Relaxed structures from a DFT study of the gas-phase oxidative addition IrH(PF3)3 + SiH4 → IrH2(SiH3)(PF3)3

They can include metastable forms and fragments. Learned potentials proposed many of the starting structures.

A free molecule (9 F, 5 H, 1 Ir, 3 P and 1 Si atoms, singlet), relaxed in ωB97X-D3(BJ):
19
pbc="F F F"
Ir -0.117 -0.359 0.231
F -2.182 2.177 -0.179
P -1.368 1.073 -0.923
F -0.682 1.976 -1.987
F -2.513 0.496 -1.795
F -2.313 0.559 2.504
P -0.943 -0.153 2.296
F -1.244 -1.467 3.067
F -0.125 0.582 3.399
F 3.106 0.016 0.419
P 1.774 0.808 0.332
F 2.132 1.759 -0.845
F 2.021 1.799 1.51
H 0.712 -1.641 0.785
H -1.27 -1.48 0
Si 0.622 -1.366 -1.837
H 2.045 -1.047 -2.148
H -0.16 -0.886 -3.012
H 0.506 -2.845 -1.816
